Simulation summary

Ga-Zn-O in the amorphous phase (Ga:Zn at. ratio 1:2), mean spectrum of 8 random O atoms, pristine, quenched model 7, 1 eV broadening, energies calibrated against the measured ZnO peak
functional: r2SCAN with a full core hole
remark: not checked against measurements; a learned potential made the glass
peak cross-section of the O K-edge absorption (the only peak): 1.05 Mb

In-Ga-O in the amorphous phase (In:Ga at. ratio 1:5), O atom (neighbours Ga at 1.87 Å (which has 4 O), Ga at 1.90 Å (4 O), Ga at 2.03 Å (4 O); 2.38 Å from the defect) at an O vacancy (charge 0; the missing O was bonded to 1 In and 2 Ga; nearest metals Ga at 1.4 Å, In at 1.7 Å, Ga at 2.6 Å, Ga at 3.5 Å and Ga at 3.5 Å), smeared by 1 eV, energy axis anchored to the peak position measured for ZnO
functional: r2SCAN with half a core hole
remark: not checked against measurements; a learned potential made the glass; includes a lasting rearrangement of the glass
peak cross-section of the O K-edge absorption (1st of 3 peaks): 1.01 Mb
peak cross-section of the O K-edge absorption (2nd of 3 peaks): 1.11 Mb
peak cross-section of the O K-edge absorption (3rd of 3 peaks): 0.47 Mb